Computed values

Compound; Space group; Case; Functional; Remark; Formation enthalpy [eV]
SnSi3; Pmmn; neutral Si(Sn) center, 32-atom cell, Sn-rich; LAK; doubtful: it includes the strain energy of another functional's geometry; -0.6
AgPt3La2Si4; P-4m2; neutral V(Si) center (site 2 of 3), 40-atom cell, from the pure elements; DFT-HSE06; doubtful: it includes the strain energy of another functional's geometry; 2.1
GaPtLaN; P4/nmm; neutral Ga(La) center, 32-atom cell, from the pure elements; DFT-r2SCAN; -; 4.6
ZnPd6Mo; P4/mmm; neutral V(Zn) center, 32-atom cell, from the pure elements; r2SCAN+SOC; doubtful: it includes the strain energy of another functional's geometry; 2.3
Sn4TiS5Se5; -; neutral V(Se) center (site 1 of 5) in a sheet, 30-atom cell, from the pure elements; PET-OMat-S (machine-learned potential); -; 1.2
Ga6N3P2As; Pm; neutral N vacancy (site 2 of 3), 24-atom cell, from the pure elements; DFT-PBEsol; -; 2.2
Al2In3AsSb4; C2; neutral V(In) center (next to 4 Sb), 30-atom cell, from the pure elements; PET-OMAD-S (machine-learned potential); -; 2.2
Bi4Ba3Li4; C2/m; neutral Li(i) center, 33-atom cell, from the pure elements; DFT-r2SCAN; -; 0.1
FeNiZn2; P4mm; neutral Fe-on-Zn antisite (next to 4 Ni and 8 Zn), 32-atom cell, from the pure elements; BEEF-vdW; doubtful: it includes the strain energy of another functional's geometry; 0.3
Al3PSb2; Pm; neutral O(i) center, 48-atom cell, from the pure elements; MS-PBEl; doubtful: it includes the strain energy of another functional's geometry; -2.5
Ti10Si7; P-31m; neutral Si(i) center, 34-atom cell, Si-rich; DFT-PBEsol; -; -0.7
SnGeSi6; P3m1; neutral Ge-on-Sn antisite, 32-atom cell, from the pure elements; DFT-HSE06; doubtful: it includes the strain energy of another functional's geometry; -0.5
AgCuF6; P312; neutral Ag interstitial, 24-atom cell, from the pure elements; DFT-PBEsol; -; -0.7
Ge9Si5; Cm; neutral V(Si) center (site 4 of 5), 42-atom cell, Si-rich; DFT-PBEsol; doubtful; 3.0
PdSe6Cl2; P21/c; neutral V(Pd) center, 36-atom cell, from the pure elements; r2SCAN+rVV10; -; 2.2
Zr5P2S4; R-3m; neutral V(Zr) center (site 3 of 3), 33-atom cell, from the pure elements; rVV10; -; 4.9
Zn7S5SeTe; R3m; neutral Zn vacancy (site 1 of 7), 42-atom cell, from the pure elements; MACE-MPA-0 (machine-learned potential); -; 3.1
MgCa5S6; C2/m; neutral Li(i) center, 36-atom cell, from the pure elements; DFT-PBEsol; -; 0.9
KH2CoPO5; Pmn21; neutral K vacancy, 40-atom cell, from the pure elements; r2SCAN+rVV10; doubtful: it includes the strain energy of another functional's geometry; 4.0
Sc4GaTe2Se; P2/m; neutral Ga-on-Sc antisite (next to 2 Ga, 1 Se and 3 Te), 32-atom cell, from the pure elements; DFT-r2SCAN; -; 2.3
TaCs2OCl5; I4mm; neutral Cu(i) center, 36-atom cell, from the pure elements; PET-OMat-S+D3(BJ) (machine-learned potential); -; 1.7
Al3Ga3Sc2N8; Pm; neutral V(N) center (next to 1 Al and 3 Sc), 32-atom cell, from the pure elements; PET-OMat-S (machine-learned potential); -; 3.8
MgFr2H4; I4/mmm; neutral V(H) center (6-fold site), 35-atom cell, from the pure elements; DFT-PBEsol; -; 1.1
Sn3In5Au4; Fmm2; neutral V(Au) center, 24-atom cell, from the pure elements; TPSS; doubtful: it includes the strain energy of another functional's geometry; 0.9
AlGa2Te3; C2/m; neutral Xe(i) center, 36-atom cell, from the pure elements; optB86b-vdW; doubtful: it includes the strain energy of another functional's geometry; 3.2
Ca2Pd3Sb4; I4/mmm; neutral Pd interstitial, 36-atom cell, from the pure elements; DFT-r2SCAN; -; 0.1
Ga4Al2P3Sb3; Pm; neutral Sb vacancy (next to 1 Al and 3 Ga), 24-atom cell, from the pure elements; MACE-MPA-0 (machine-learned potential); -; 2.0
W5Nb2Ta3; P2/m; neutral V(Nb) center, 40-atom cell, from the pure elements; DFT-r2SCAN; -; 3.7
Sc2NiZn3; R-3m; neutral Sc-on-Zn antisite, 24-atom cell, from the pure elements; TM; doubtful: it includes the strain energy of another functional's geometry; 0.8
Bi2Sc2K2Se; I4/mmm; neutral V(Sc) center, 35-atom cell, from the pure elements; DFT (LDA); doubtful: it includes the strain energy of another functional's geometry; 2.2
Fe2HfSr3O9; P-3m1; neutral V(Sr) center (site 2 of 2), 45-atom cell, from the pure elements; DFT-PBEsol; -; 7.0
InAl7P6As2; Cm; neutral As-on-Al antisite (site 4 of 7), 32-atom cell, from the pure elements; LAK; doubtful: it includes the strain energy of another functional's geometry; 3.2